Simulation summary

Formula; Space group; Method; Theoretical VBM–CBM gap [eV]; lab value
MnO; Pbca; r2SCAN+U; 1.10; MnO (Fm-3m): band gap = 3.6 eV (298 K)
orthorhombic K₂CdO₂; No. 60; an optimally tuned hybrid with spin-orbit coupling; 3.56; -
tetragonal In₂AlBr₆; No. 81; HSE06 hybrid DFT; 3.14; -
hexagonal barium magnesium orthosilicate; No. 173; r2SCAN meta-GGA; 4.51; -
alpha-silver antimony sulfide; No. 15; DD-RSH-CAM with spin-orbit coupling; 2.08; band gap = 1.7 eV (miargyrite)
orthorhombic TiGeTeSe₂; No. 62; HSE06 hybrid DFT; 0.35; -
monoclinic oxygen; No. 12; r2SCAN meta-GGA; 1.35; -
MgBeSi2N4; Pc; HSE06 hybrid DFT; 6.31; -